C₁₄H₁₀ in P2₁; rVV10; lowest optical phonon at the zone centre (negative if imaginary): 36.27 cm⁻¹
Fe10MnCo in P-1; PET-OMat-S (machine-learned potential); lowest optical phonon at the zone centre (negative if imaginary): 169.3 cm⁻¹
Sn₇S₂SeTe₄ in R3m; SevenNet-l3i5 (machine-learned potential); lowest optical phonon at the zone centre (negative if imaginary): 18.92 cm⁻¹
Ti6CoPd in Pm-3; r²SCAN; lowest optical phonon at the zone centre (negative if imaginary): 107.7 cm⁻¹
C₄F₁₂O₅Sb₂ in C2/c, at 1 gigapascals; HSE06+D3(BJ); lowest optical phonon at the zone centre (negative if imaginary): 32.71 cm⁻¹
Sn₄HgSeTe₄ in I4mm; PET-OMAD-S (machine-learned potential); lowest optical phonon at the zone centre (negative if imaginary): -48.74 cm⁻¹
C₈H₂₈F₆N₂O₄V₂ in P1̄; rVV10; lowest optical phonon at the zone centre (negative if imaginary): 43.86 cm⁻¹
FeGaO₄ in I4₁md; CHGNet 0.3.0 (machine-learned potential); lowest optical phonon at the zone centre (negative if imaginary): 96.07 cm⁻¹
C₄H₄O₂ in P1̄, at 4 gigapascals; r²SCAN+D3(BJ); lowest optical phonon at the zone centre (negative if imaginary): 100.2 cm⁻¹
ReSSe in P3m1; rev-vdW-DF2; lowest optical phonon at the zone centre (negative if imaginary): 15.89 cm⁻¹
monoclinic Ba₂BiSbO₆; GGA-PBEsol; lowest optical phonon at the zone centre (negative if imaginary): 55.80 cm⁻¹; mean electronic relative permittivity: 5.473; long-wavelength refractive index (mean over directions): 2.340
Sr2AgAl in P21/m; GGA-PBEsol; lowest optical phonon at the zone centre (negative if imaginary): 56.05 cm⁻¹
YScAl₆ in P4/mmm; PET-MAD-S 1.6 (machine-learned potential); lowest optical phonon at the zone centre (negative if imaginary): 148.1 cm⁻¹
ScHfIrCo in F-43m; MACE-MPA-0 (machine-learned potential); lowest optical phonon at the zone centre (negative if imaginary): 125.2 cm⁻¹
C₁₃H₉NSe in P2₁2₁2₁, at 2 gigapascals; MACE-MPA-0+D3(BJ) (machine-learned potential); lowest optical phonon at the zone centre (negative if imaginary): 22.68 cm⁻¹
SrBa₄O₅ in C2/m; rigid-ion Morse (force field); lowest optical phonon at the zone centre (negative if imaginary): 66.09 cm⁻¹
ScTa₂In₄ in I4/mmm; HSE; lowest optical phonon at the zone centre (negative if imaginary): 71.88 cm⁻¹
AgBaCoH6 in F-43m; MACE-MPA-0 (machine-learned potential); lowest optical phonon at the zone centre (negative if imaginary): -412.9 cm⁻¹
Mo₂S₂SeTe in P3m1, -2% (0001) biaxial strain; r²SCAN+D3(BJ); lowest optical phonon at the zone centre (negative if imaginary): 29.70 cm⁻¹
Rb2ZnS2 in Ibam; PET-OMAD-S (machine-learned potential); lowest optical phonon at the zone centre (negative if imaginary): 57.88 cm⁻¹
Ag₈Zr in I4/mmm; HSE; lowest optical phonon at the zone centre (negative if imaginary): 70.73 cm⁻¹
IrBiTe in Pmn21; GGA-PBEsol; lowest optical phonon at the zone centre (negative if imaginary): 73.63 cm⁻¹
RhAg₂Cu₃ in P3m1; MACE-MPA-0 (machine-learned potential); lowest optical phonon at the zone centre (negative if imaginary): 42.39 cm⁻¹
V2Ir3Hg in P4/mmm; PET-OMAD-S (machine-learned potential); lowest optical phonon at the zone centre (negative if imaginary): 51.79 cm⁻¹